Computed values

ωB97M-V//ωB97X-D3(BJ) run on gaseous B(SH), name: (sulfanyl)boron (remark: not checked against measurements) finished: vertical ionization energy = 9.30 eV, adiabatic ionization energy = 9.15 eV, vertical electron affinity = 0.08 eV, adiabatic electron affinity = 0.38 eV, anion vertical detachment energy = 0.50 eV